1. ZrMnCu2Te4 (#42): DFT (PBEsol) max. Γ phonon freq. (computed cell) 223.3 cm-1, largest atomic spin magnetic moment 4.141 μ_B
2. Ge3Si5 (R3m): HSE06 hybrid DFT theoretical lowest direct band-gap energy E_dir 1.655 eV